Simulation summary

formula  symmetry  system  functional  remark  result
copper (Cu)  Fm-3m, cubic  under uniaxial compression along [111], all other stress components relaxed  DFT (r2SCAN)  -  compressive Cauchy stress at a compressive strain of 12% 26.9 GPa
titanium(III) nitride (TiN)  Fm-3m, cubic  under uniaxial compression along [110], all other stress components relaxed  DFT (r2SCAN)  past the first instability in r2SCAN  compressive Cauchy stress at a compressive strain of 20% 127.4 GPa; compressive Cauchy stress at a compressive strain of 22% 135.2 GPa; compressive Cauchy stress at a compressive strain of 23% 136.6 GPa; compressive Cauchy stress at a compressive strain of 23.5% 137.4 GPa; compressive Cauchy stress at a compressive strain of 24% 136.8 GPa; compressive Cauchy stress at a compressive strain of 25.1% 139.8 GPa
elemental silicon (Si)  Fd-3m, cubic  under uniaxial compression along [100], all other stress components relaxed  RPBE  -  compressive Cauchy stress at a compressive strain of 12% 10.5 GPa; compressive Cauchy stress at a compressive strain of 14% 11.1 GPa; compressive Cauchy stress at a compressive strain of 16% 11.4 GPa; compressive Cauchy stress at a compressive strain of 18% 11.4 GPa; compressive Cauchy stress at a compressive strain of 20% 11.3 GPa; compressive Cauchy stress at a compressive strain of 22% 11.1 GPa
TiSi2  Fddd  C54 structure, axes b < a < c, in compression along [001], other stresses relaxed  DFT (PBEsol)  -  compressive Cauchy stress at a compressive strain of 0.8% 3.47 GPa; compressive Cauchy stress at a compressive strain of 2% 8.96 GPa; compressive Cauchy stress at a compressive strain of 4% 18.8 GPa; compressive Cauchy stress at a compressive strain of 6% 29.4 GPa; compressive Cauchy stress at a compressive strain of 8% 40.7 GPa; compressive Cauchy stress at a compressive strain of 10% 52.8 GPa
SiC  P63mc  4H polytype, in compression along [2-1-10], other stresses relaxed  RPBE  past the first instability in r2SCAN  compressive Cauchy stress at a compressive strain of 21% 122.3 GPa; compressive Cauchy stress at a compressive strain of 22% 115.7 GPa
aluminum(III) oxide (Al<sub>2</sub>O<sub>3</sub>)  R-3c, rhombohedral  corundum lattice, compressive loading in the [10-10] direction, remaining stresses relaxed to zero  DFT (r2SCAN)  -  compressive Cauchy stress at a compressive strain of 12% 68.4 GPa; compressive Cauchy stress at a compressive strain of 14% 83.4 GPa; compressive Cauchy stress at a compressive strain of 16% 99.8 GPa; compressive Cauchy stress at a compressive strain of 18% 117.8 GPa
moly disilicide (MoSi<sub>2</sub>)  I4/mmm, tetragonal  C11b, compression ∥ [001], all other σ<sub>ij</sub> = 0  RPBE  -  compressive Cauchy stress at a compressive strain of 12% 83.5 GPa; compressive Cauchy stress at a compressive strain of 14% 100.7 GPa; compressive Cauchy stress at a compressive strain of 16% 118.0 GPa
lithium metatantalate (LiTaO<sub>3</sub>)  R3c, rhombohedral  LiNbO<sub>3</sub> prototype, [10-10] compression, all other stresses zero  DFT (r2SCAN)  -  compressive Cauchy stress at a compressive strain of 0.8% 1.78 GPa; compressive Cauchy stress at a compressive strain of 2% 4.54 GPa; compressive Cauchy stress at a compressive strain of 4% 9.38 GPa; compressive Cauchy stress at a compressive strain of 6% 14.5 GPa; compressive Cauchy stress at a compressive strain of 8% 19.7 GPa; compressive Cauchy stress at a compressive strain of 10% 25.2 GPa
NiAl  Pm-3m  in compression along [110], other stresses relaxed  DFT (PBEsol)  -  compressive Cauchy stress at a compressive strain of 12% 16.3 GPa; compressive Cauchy stress at a compressive strain of 12.8% 16.4 GPa; compressive Cauchy stress at a compressive strain of 14% 16.2 GPa; compressive Cauchy stress at a compressive strain of 16% 14.7 GPa
Ge  Fd-3m  in compression along [100], other stresses relaxed  RPBE  -  compressive Cauchy stress at a compressive strain of 12% 7.42 GPa; compressive Cauchy stress at a compressive strain of 14% 7.83 GPa; compressive Cauchy stress at a compressive strain of 16% 7.90 GPa; compressive Cauchy stress at a compressive strain of 18% 7.85 GPa; compressive Cauchy stress at a compressive strain of 20% 7.58 GPa
hafnium(IV) oxide (HfO<sub>2</sub>)  P2<sub>1</sub>/c, monoclinic  baddeleyite form with β = 100° and a < b < c, compressive strain applied along [001], remaining strain components free to relax  DFT (PBEsol)  the structure may change to another form before the highest stress; past the first instability in r2SCAN  compressive Cauchy stress at a compressive strain of 28% 78.0 GPa; compressive Cauchy stress at a compressive strain of 30% 85.0 GPa
gallium monoarsenide (GaAs)  F-43m, cubic  under uniaxial compression along [111], all other stress components relaxed  RPBE  -  compressive Cauchy stress at a compressive strain of 0.8% 0.92 GPa; compressive Cauchy stress at a compressive strain of 2% 2.34 GPa; compressive Cauchy stress at a compressive strain of 4% 4.72 GPa; compressive Cauchy stress at a compressive strain of 6% 7.20 GPa; compressive Cauchy stress at a compressive strain of 8% 9.64 GPa; compressive Cauchy stress at a compressive strain of 10% 11.9 GPa
silicon(IV) oxide (SiO<sub>2</sub>)  P3<sub>1</sub>21, trigonal  α-quartz, uniaxial compression along [10-10], all other stress components relaxed  DFT (r2SCAN)  -  compressive Cauchy stress at a compressive strain of 0.8% 0.63 GPa; compressive Cauchy stress at a compressive strain of 2% 1.62 GPa; compressive Cauchy stress at a compressive strain of 4% 3.39 GPa; compressive Cauchy stress at a compressive strain of 6% 5.34 GPa; compressive Cauchy stress at a compressive strain of 8% 7.41 GPa; compressive Cauchy stress at a compressive strain of 10% 9.77 GPa
trisilicon tetranitride (Si<sub>3</sub>N<sub>4</sub>)  P6<sub>3</sub>/m, hexagonal  β-Si<sub>3</sub>N<sub>4</sub> structure, uniaxial compression along [2-1-10], all other stress components relaxed  RPBE  -  compressive Cauchy stress at a compressive strain of 12% 30.9 GPa; compressive Cauchy stress at a compressive strain of 13.5% 33.2 GPa; compressive Cauchy stress at a compressive strain of 14% 33.5 GPa
gallium sesquioxide (Ga<sub>2</sub>O<sub>3</sub>)  C2/m, monoclinic  β-Ga2O3 structure, b < c < a, β = 104°, uniaxial compression along [010], all other stress components relaxed  DFT (r2SCAN)  past the first instability in r2SCAN  compressive Cauchy stress at a compressive strain of 24% 139.6 GPa; compressive Cauchy stress at a compressive strain of 26% 164.7 GPa; compressive Cauchy stress at a compressive strain of 28% 192.7 GPa; compressive Cauchy stress at a compressive strain of 30% 221.4 GPa
ruthenium monoaluminide (RuAl)  Pm-3m, cubic  under uniaxial compression along [110], all other stress components relaxed  DFT (r2SCAN)  run without spin, though a magnetic state lies lower at the highest stress; past the first instability in r2SCAN  compressive Cauchy stress at a compressive strain of 12% 36.2 GPa; compressive Cauchy stress at a compressive strain of 14% 37.5 GPa; compressive Cauchy stress at a compressive strain of 15% 37.3 GPa; compressive Cauchy stress at a compressive strain of 16% 35.2 GPa